Computed values

At the LDA level, RuSe4 (space group C2/m) (+1.5% (001) biaxial strain) shows a D(E) averaged from about 0.2 eV below to about 0.2 eV above EF of 0.321 states/eV per atom.
At the WC level, Al6Ga2Rh (space group P-62m) shows a D(E) averaged from about 0.2 eV below to about 0.2 eV above EF of 0.279 states/eV per atom.
According to r2SCAN, rock-salt neptunium monotelluride has a D(E) averaged from about 0.2 eV below to about 0.2 eV above EF of 2.474 states/eV per atom, a mean Fermi velocity ⟨vF⟩ of 1.081 10⁵ m/s, a spin polarisation of the electronic states near the Fermi level of 85.65 % and a largest on-site spin moment of 4.079 μ_B.
At the v2-sregTM level, GaZnCuO3 (space group P3m1) shows a D(E) averaged from about 0.2 eV below to about 0.2 eV above EF of 0.820 states/eV per atom.
According to r2SCAN, VTa2HfC3 (space group R3m) has a D(E) averaged from about 0.2 eV below to about 0.2 eV above EF of 0.629 states/eV per atom.
At the v2-sregTM level, Cu4AuCa2As3 (space group P-4m2) (+2.4% (001) biaxial strain) shows a D(E) averaged from about 0.2 eV below to about 0.2 eV above EF of 0.325 states/eV per atom.
According to PBEsol, Hg2U (space group P6/mmm) (+2.4% (0001) biaxial strain) has a D(E) averaged from about 0.2 eV below to about 0.2 eV above EF of 1.399 states/eV per atom, a mean Fermi velocity ⟨vF⟩ of 2.031 10⁵ m/s, a spin polarisation of the electronic states near the Fermi level of 61.31 %, a largest on-site spin moment of 2.614 μ_B, an E_strain of 14.03 meV per atom and a half-trace of the in-plane stress tensor (compression negative) of 4.136 GPa.
According to r2SCAN, BiHfBa2O6 (space group P-1) (-1.6% (010) biaxial strain) has a D(E) averaged from about 0.2 eV below to about 0.2 eV above EF of 0.238 states/eV per atom, an E_strain of 6.125 meV per atom and a half-trace of the in-plane stress tensor (compression negative) of -3.838 GPa.
At the r2SCAN level, Cu7Co (space group P-6m2) shows a D(E) averaged from about 0.2 eV below to about 0.2 eV above EF of 0.561 states/eV per atom, a spin polarisation of the electronic states near the Fermi level of -46.06 % and a largest on-site spin moment of 1.896 μ_B.
According to PBEsol, GdCoGe3 (space group I4mm) has a D(E) averaged from about 0.2 eV below to about 0.2 eV above EF of 0.388 states/eV per atom, a spin polarisation of the electronic states near the Fermi level of -15.62 %, a shear modulus (VRH average) of 55.26 GPa, a modulus of elasticity (Hill average) of 142.0 GPa, a second-order elastic constant C11 of 192.8 GPa and a second-order elastic constant C12 of 65.24 GPa.
According to PBEsol, Ni5Pt (space group P-62m) has a D(E) averaged from about 0.2 eV below to about 0.2 eV above EF of 1.844 states/eV per atom, a spin polarisation of the electronic states near the Fermi level of -80.06 %, a largest on-site spin moment of 0.683 μ_B, a MAE per atom (> 0 for easy axis) of -0.309 meV per atom, a magnetocrystalline anisotropy energy density (positive for an easy axis) of -4.384 MJ/m³ and a μ_orb of the most magnetic element of 0.023 μ_B.
According to HSE06, Ge2Te3 (space group P-31m) (under uniaxial strain of +1.5% in the [0001] direction) has a D(E) averaged from about 0.2 eV below to about 0.2 eV above EF of 0.304 states/eV per atom.
At the r2SCAN level, beta-molybdenum digermanide (+1.2% (100) biaxial strain) shows a D(E) averaged from about 0.2 eV below to about 0.2 eV above EF of 0.189 states/eV per atom, a mean Fermi velocity ⟨vF⟩ of 4.043 10⁵ m/s, an E_strain of 5.052 meV per atom and a half-trace of the in-plane stress tensor (compression negative) of 4.374 GPa.
According to LDA, Sn2ZnY (space group P4/nmm) has a D(E) averaged from about 0.2 eV below to about 0.2 eV above EF of 0.419 states/eV per atom.
According to LDA, Pt3La (space group Pm-3m) has a D(E) averaged from about 0.2 eV below to about 0.2 eV above EF of 0.574 states/eV per atom and a mean Fermi velocity ⟨vF⟩ of 4.660 10⁵ m/s.
At the PBEsol level, VTiMnTe4 (space group Cm) (remark: not the ground state) shows a D(E) averaged from about 0.2 eV below to about 0.2 eV above EF of 0.894 states/eV per atom, a spin polarisation of the electronic states near the Fermi level of 29.51 % and a largest on-site spin moment of 3.052 μ_B.
According to HSE06, CuLaGe (space group P-6m2) (+0.75% (0001) biaxial strain) has a D(E) averaged from about 0.2 eV below to about 0.2 eV above EF of 0.408 states/eV per atom, a mean Fermi velocity ⟨vF⟩ of 2.818 10⁵ m/s, an E_strain of 1.360 meV per atom and a half-trace of the in-plane stress tensor (compression negative) of 1.403 GPa.
At the PBEsol level, In2CoFe4 (space group R-3m) shows a D(E) averaged from about 0.2 eV below to about 0.2 eV above EF of 0.652 states/eV per atom, a spin polarisation of the electronic states near the Fermi level of -19.99 %, a largest on-site spin moment of 2.424 μ_B, a MAE per atom (> 0 for easy axis) of -0.016 meV per atom, a magnetocrystalline anisotropy energy density (positive for an easy axis) of -0.190 MJ/m³ and a μ_orb of the most magnetic element of 0.058 μ_B.
At the vdW-DF-cx level, Al4N2PSb (space group Cm) (at the lattice parameters of Ga4N2PSb) shows a D(E) averaged from about 0.2 eV below to about 0.2 eV above EF of 0.234 states/eV per atom.
At the PBEsol level, Nb2Pd (space group Fmmm) shows a D(E) averaged from about 0.2 eV below to about 0.2 eV above EF of 0.703 states/eV per atom, a mean Fermi velocity ⟨vF⟩ of 4.972 10⁵ m/s, a shear modulus (VRH average) of 68.52 GPa, a modulus of elasticity (Hill average) of 184.7 GPa, a Poisson's ratio from the Hill-averaged bulk and shear moduli of 0.348 and a longitudinal wave velocity of the polycrystalline aggregate of 5.452 km/s.
At the SCAN level, TiNi3SiGe (space group P-6m2) shows a D(E) averaged from about 0.2 eV below to about 0.2 eV above EF of 0.657 states/eV per atom.
According to r2SCAN, Al5Cr2V2 (space group Immm) (under biaxial strain of +2% in the (001) plane, other dimensions fixed) has a D(E) averaged from about 0.2 eV below to about 0.2 eV above EF of 0.567 states/eV per atom, a spin polarisation of the electronic states near the Fermi level of -38.98 %, a largest on-site spin moment of 3.320 μ_B, an E_strain of 12.55 meV per atom and a half-trace of the in-plane stress tensor (compression negative) of 4.277 GPa.
According to HSE06, MoTi2Ge6 (space group C222) has a D(E) averaged from about 0.2 eV below to about 0.2 eV above EF of 0.243 states/eV per atom.
According to PBEsol, Ga6Zn2Y (space group P6/mmm) (at the lattice parameters of YAl2Ga6) has a D(E) averaged from about 0.2 eV below to about 0.2 eV above EF of 0.418 states/eV per atom.